DFT results

Task: estimate the r²SCAN+rVV10 result for the (111̄) facet of Ag1 Cs1 S1 Te2 Zr1 in P2₁/m, No. 11.
Answer: specific surface energy 0.4 J/m2

Q: What does r2SCAN give for the (331) facet of Co-Ni-Al compound CoNiAl₂ in Fm3̄m, No. 225?
A: The specific surface energy is 2.4 J/m2.

Task: estimate the r2SCAN result for Mg3Ga4Al2Te12 in C2.
Answer: bulk elastic modulus 30 GPa

Task: estimate the r2SCAN result for the beryllium aluminum tin nitride BeAl₂SnN₄ in Cm, No. 8.
Answer: theoretical density 4.61 g/cc, signed distance to the hull of all other phases (positive above) 45 meV per atom and cohesive energy per atom 5.20 eV atom⁻¹

Task: estimate the r2SCAN result for the (101) surface of BaTbCuTeS2 in Pnma (remark: 4f levels left out).
Answer: E_vac − E_VBM 4.7 eV

Task: estimate the r²SCAN+rVV10 result for the magnesium tantalum sulfide MgTa₆S₃ in I4/mmm, No. 139.
Answer: bulk elastic modulus 100 GPa

Task: estimate the HSE06 result for stannite-type CuZn₂GaS₄.
Answer: calculated energy band gap 2.6 eV

Task: estimate the r2SCAN result for the sodium thallium vanadium oxide Na₂Tl₂V₂O₇ in P3̄, No. 147.
Answer: volume per atom 15 Å³ per atom